Computed values

1. NEt3 adsorbed on Si(100)-(2×1), with one H on each dimer atom, coverage 0.85 per nm², intact: r2SCAN+rVV10 slab deformation energy 0.00 eV, deformation energy of the adsorbate 0.02 eV, interaction energy of the strained adsorbate and surface in the distortion/interaction analysis -0.40 eV, nonlocal dispersion contribution to the adsorption energy -0.32 eV
2. TiF4 adsorbed on amorphous SiO2 with 4.1 OH per nm², coverage 0.69 per nm², intact: r2SCAN+rVV10 (remark: one small patch, and a learned potential made the glass; the surface is metastable, as it has a lower form) slab deformation energy 0.52 eV, deformation energy of the adsorbate 0.97 eV, interaction energy of the strained adsorbate and surface in the distortion/interaction analysis -2.64 eV, nonlocal dispersion contribution to the adsorption energy -0.24 eV, ΔE_ZPE on adsorption 0.03 eV, maximum adsorbate vibrational wavenumber (harmonic approximation) 752 cm⁻¹
3. NH₂ on clean monoclinic HfO₂(001), adsorbed without dissociation, 0.95/nm²: r2SCAN+rVV10 (remark: the surface is metastable, as it has a lower form) slab deformation energy 0.67 eV, deformation energy of the adsorbate 0.03 eV, interaction energy of the strained adsorbate and surface in the distortion/interaction analysis -2.50 eV, nonlocal dispersion contribution to the adsorption energy -0.17 eV, ΔE_ZPE on adsorption 0.18 eV, maximum adsorbate vibrational wavenumber (harmonic approximation) 3558 cm⁻¹
4. benzene adsorbed on β-Si3N4(0001) with 6.0 NH2 and 6.0 NH per nm², coverage 0.67 per nm², intact: r2SCAN+rVV10 slab deformation energy 0.01 eV, deformation energy of the adsorbate 0.00 eV, interaction energy of the strained adsorbate and surface in the distortion/interaction analysis -0.38 eV, nonlocal dispersion contribution to the adsorption energy -0.25 eV
5. TiI₄ adsorbed on the clean TiN(100) surface, adsorbed without dissociation, 0.86/nm²: r2SCAN+rVV10 slab deformation energy 1.05 eV, deformation energy of the adsorbate 2.84 eV, interaction energy of the strained adsorbate and surface in the distortion/interaction analysis -8.36 eV, nonlocal dispersion contribution to the adsorption energy -0.96 eV, ΔE_ZPE on adsorption 0.02 eV, maximum adsorbate vibrational wavenumber (harmonic approximation) 528 cm⁻¹
6. HF adsorbed on bare Cu(111), coverage 1.14 per nm², intact: r2SCAN+rVV10 slab deformation energy 0.00 eV, deformation energy of the adsorbate 0.01 eV, interaction energy of the strained adsorbate and surface in the distortion/interaction analysis -0.22 eV, nonlocal dispersion contribution to the adsorption energy -0.08 eV, ΔE_ZPE on adsorption 0.02 eV, maximum adsorbate vibrational wavenumber (harmonic approximation) 3807 cm⁻¹
7. W(NtBu)2(NMe2)2 adsorbed on a free monolayer of h-BN, adsorbed without dissociation, 0.74/nm²: r2SCAN+rVV10 slab deformation energy 0.00 eV, deformation energy of the adsorbate 0.01 eV, interaction energy of the strained adsorbate and surface in the distortion/interaction analysis -0.76 eV, nonlocal dispersion contribution to the adsorption energy -0.59 eV
8. trimethyl(pyrrolidino)silane adsorbed on hydroxylated α-Al2O3(0001), with 15.3 bridging OH per nm², adsorbed without dissociation, 0.73/nm²: r2SCAN+rVV10 slab deformation energy 0.03 eV, deformation energy of the adsorbate 0.06 eV, interaction energy of the strained adsorbate and surface in the distortion/interaction analysis -0.98 eV, nonlocal dispersion contribution to the adsorption energy -0.53 eV
9. HBr/anatase-TiO₂(101), clean surface, adsorbed without dissociation, 0.86/nm²: r2SCAN+rVV10 (remark: at best metastable, as a reacted form is lower in r2SCAN+rVV10) slab deformation energy 0.04 eV, deformation energy of the adsorbate 0.00 eV, interaction energy of the strained adsorbate and surface in the distortion/interaction analysis -0.48 eV, nonlocal dispersion contribution to the adsorption energy -0.15 eV, ΔE_ZPE on adsorption 0.03 eV, maximum adsorbate vibrational wavenumber (harmonic approximation) 2598 cm⁻¹
10. GeCl4 adsorbed on bare Ir(111), coverage 0.98 per nm², intact: r2SCAN+rVV10 (remark: partly dissociated, with a bond stretched by over 18%; at best metastable, as a reacted form is lower in r2SCAN+rVV10) slab deformation energy 0.18 eV, deformation energy of the adsorbate 3.75 eV, interaction energy of the strained adsorbate and surface in the distortion/interaction analysis -6.28 eV, nonlocal dispersion contribution to the adsorption energy -0.75 eV, ΔE_ZPE on adsorption -0.01 eV, maximum adsorbate vibrational wavenumber (harmonic approximation) 410 cm⁻¹
11. SiH2(NMe2)2 adsorbed on hydroxylated monoclinic ZrO2(-111), with 4.5 bridging OH per nm², adsorbed without dissociation, 0.75/nm²: r2SCAN+rVV10 (remark: a bond of the surface opens) slab deformation energy 2.08 eV, deformation energy of the adsorbate 3.81 eV, interaction energy of the strained adsorbate and surface in the distortion/interaction analysis -7.73 eV, nonlocal dispersion contribution to the adsorption energy -0.65 eV
12. atomic O adsorbed on bare tetragonal SrTiO3(001), TiO2-ended, coverage of 0.83 nm⁻²: r2SCAN+rVV10 (remark: the real surface's reconstruction is left out) slab deformation energy 0.66 eV, interaction energy of the strained adsorbate and surface in the distortion/interaction analysis -3.27 eV, nonlocal dispersion contribution to the adsorption energy -0.09 eV, ΔE_ZPE on adsorption 0.08 eV, maximum adsorbate vibrational wavenumber (harmonic approximation) 915 cm⁻¹